{"formula": "Al₁₂RhRu", "sg": "#38", "case": "neutral interstitial nitrogen, 28-atom cell", "xc": "HSE03", "density of electronic states g(E) within roughly 0.4 eV on either side of the Fermi level [states/eV per atom]": 0.239}
{"formula": "Y2Au3Al4Sn", "sg": "C222", "case": "Zn substituting for Al (site 1 of 3), 1 in 12", "xc": "DFT-HSE06", "density of electronic states g(E) within roughly 0.4 eV on either side of the Fermi level [states/eV per atom]": 0.275}
{"formula": "Al₅W", "sg": "#182", "xc": "OFR2", "density of electronic states g(E) within roughly 0.4 eV on either side of the Fermi level [states/eV per atom]": 0.192}
{"formula": "Mg2IrAl3", "sg": "R-3m", "case": "Ag substituting for Ir, 1 in 8", "xc": "DFT-HSE06", "density of electronic states g(E) within roughly 0.4 eV on either side of the Fermi level [states/eV per atom]": 0.300}
{"formula": "N₈Sc₃Ti₅", "sg": "#166", "xc": "HLE17", "density of electronic states g(E) within roughly 0.4 eV on either side of the Fermi level [states/eV per atom]": 0.431}
{"formula": "AlMn", "sg": "#221", "xc": "BEEF-vdW", "density of electronic states g(E) within roughly 0.4 eV on either side of the Fermi level [states/eV per atom]": 1.006, "spin polarization near the Fermi level [%]": -32.78, "largest on-site spin moment [μB]": 2.545, "experiment": "AlMn (τ, P4/mmm): ordered moment 1.94 μB (for Mn)"}
{"formula": "Ge₂Se₆Te", "sg": "#12", "xc": "rev-vdW-DF2", "density of electronic states g(E) within roughly 0.4 eV on either side of the Fermi level [states/eV per atom]": 0.313}
{"formula": "HfMo₃V₈", "sg": "#156", "case": "tantalum atom occupying a vanadium lattice site (site 4 of 4), 1 in 24", "xc": "SCAN+rVV10", "density of electronic states g(E) within roughly 0.4 eV on either side of the Fermi level [states/eV per atom]": 0.780}
{"formula": "AlN₂Zr₄", "sg": "#63", "case": "phosphorus atom occupying a nitrogen lattice site, 12.5% P", "xc": "WC", "density of electronic states g(E) within roughly 0.4 eV on either side of the Fermi level [states/eV per atom]": 0.436}
{"formula": "As₂BiSbY₄", "sg": "#10", "xc": "DFT-PBEsol", "density of electronic states g(E) within roughly 0.4 eV on either side of the Fermi level [states/eV per atom]": 0.194}
{"formula": "NiSi₂", "sg": "#139", "case": "manganese atom occupying a nickel lattice site, under -0.75% of biaxial strain in the (001) plane, 1 in 8", "xc": "WC", "density of electronic states g(E) within roughly 0.4 eV on either side of the Fermi level [states/eV per atom]": 0.240}
{"formula": "Ba₃Cu₄Sb₄", "sg": "#12", "xc": "HISS", "density of electronic states g(E) within roughly 0.4 eV on either side of the Fermi level [states/eV per atom]": 0.117}
{"formula": "Cu₃Ge₄MnSr₂", "sg": "#21", "case": "tantalum atom occupying a strontium lattice site, 1 in 6", "xc": "DFT-r2SCAN", "density of electronic states g(E) within roughly 0.4 eV on either side of the Fermi level [states/eV per atom]": 0.357, "spin polarization near the Fermi level [%]": 5.82, "largest on-site spin moment [μB]": 3.946}
{"formula": "GaHf₄N₂Sn", "sg": "#187", "case": "zirconium atom occupying a hafnium lattice site (site 2 of 2), 1 in 16", "xc": "r2SCAN+SOC", "remark": "doubtful", "density of electronic states g(E) within roughly 0.4 eV on either side of the Fermi level [states/eV per atom]": 0.343}
{"formula": "Co₃Ni₂Si₉Zn", "sg": "#5", "case": "middle pair", "xc": "r2SCAN+rVV10", "density of electronic states g(E) within roughly 0.4 eV on either side of the Fermi level [states/eV per atom]": 0.321}
{"formula": "AuNb₂Pt₉", "sg": "#123", "case": "titanium atom occupying a niobium lattice site, 1 in 8", "xc": "DFT-r2SCAN", "density of electronic states g(E) within roughly 0.4 eV on either side of the Fermi level [states/eV per atom]": 0.496}
{"formula": "C₆GeSi₆Sn", "sg": "#8", "case": "neutral missing silicon atom (site 5 of 6), 28-atom cell", "xc": "MS-B86bl", "density of electronic states g(E) within roughly 0.4 eV on either side of the Fermi level [states/eV per atom]": 0.038}
{"formula": "MgPtRh₂", "sg": "#123", "xc": "DFT-r2SCAN", "density of electronic states g(E) within roughly 0.4 eV on either side of the Fermi level [states/eV per atom]": 0.769}
{"formula": "CoFe₅MnNi₅", "sg": "#99", "case": "copper atom occupying a nickel lattice site (site 2 of 5), 10% Cu", "xc": "DFT-r2SCAN", "remark": "doubtful: it relaxed to a cell whose proportions differ from the given one's by over 8%", "density of electronic states g(E) within roughly 0.4 eV on either side of the Fermi level [states/eV per atom]": 0.661, "spin polarization near the Fermi level [%]": -57.83, "net spin magnetization integrated over the cell [μB]": 46.54, "largest on-site spin moment [μB]": 3.540}
{"formula": "Zn₃Zr", "sg": "#194", "case": "neutral missing zirconium atom, 24-atom cell", "xc": "DFT-HSE06", "density of electronic states g(E) within roughly 0.4 eV on either side of the Fermi level [states/eV per atom]": 0.344}
{"formula": "S₇Y₅", "sg": "#12", "case": "selenium atom occupying a sulfur lattice site (site 2 of 4), 1 in 21", "xc": "r2SCAN+rVV10", "density of electronic states g(E) within roughly 0.4 eV on either side of the Fermi level [states/eV per atom]": 0.160}
{"formula": "BaBi₃", "sg": "#12", "xc": "GAM", "density of electronic states g(E) within roughly 0.4 eV on either side of the Fermi level [states/eV per atom]": 0.362}
{"formula": "Co₆Mn₅Si", "sg": "#71", "case": "neutral antisite silicon on the manganese sublattice (site 1 of 3), 24-atom cell", "xc": "DFT-HSE06", "density of electronic states g(E) within roughly 0.4 eV on either side of the Fermi level [states/eV per atom]": 0.321, "spin polarization near the Fermi level [%]": -4.37, "net spin magnetization integrated over the cell [μB]": 47.37, "largest on-site spin moment [μB]": 3.639}
{"formula": "Sn3Si4C3", "sg": "P1", "xc": "DFT-PBEsol", "density of electronic states g(E) within roughly 0.4 eV on either side of the Fermi level [states/eV per atom]": 0.203}
{"formula": "Rh₂Si₂Yb", "sg": "#139", "case": "palladium atom occupying a rhodium lattice site, 1 in 10", "xc": "DFT-PBEsol", "density of electronic states g(E) within roughly 0.4 eV on either side of the Fermi level [states/eV per atom]": 2.297}
{"formula": "GeHf₃N₂", "sg": "#194", "xc": "mBEEF", "density of electronic states g(E) within roughly 0.4 eV on either side of the Fermi level [states/eV per atom]": 0.293}
{"formula": "Mg₂PdY", "sg": "#63", "xc": "DFT-HSE06", "density of electronic states g(E) within roughly 0.4 eV on either side of the Fermi level [states/eV per atom]": 0.459}
{"formula": "Sn2Ge3", "sg": "Cm", "case": "As substituting for Sn (site 1 of 4), 1 in 12", "xc": "DFT-PBEsol", "density of electronic states g(E) within roughly 0.4 eV on either side of the Fermi level [states/eV per atom]": 0.179}
{"formula": "GaIr₂Mg₂", "sg": "#127", "case": "neutral missing magnesium atom, 40-atom cell", "xc": "DFT-HSE06", "density of electronic states g(E) within roughly 0.4 eV on either side of the Fermi level [states/eV per atom]": 0.126}
{"formula": "AgPd₂Te₄", "sg": "#141", "xc": "DFT-r2SCAN", "density of electronic states g(E) within roughly 0.4 eV on either side of the Fermi level [states/eV per atom]": 0.541}
{"formula": "As₅Ca₈S", "sg": "#82", "xc": "DFT (LDA)", "density of electronic states g(E) within roughly 0.4 eV on either side of the Fermi level [states/eV per atom]": 0.486}
{"formula": "CaCuO₂", "sg": "#63", "xc": "DFT (LDA)", "remark": "doubtful: the k-points may have missed a band edge, or a crossing of bands", "density of electronic states g(E) within roughly 0.4 eV on either side of the Fermi level [states/eV per atom]": 0.173}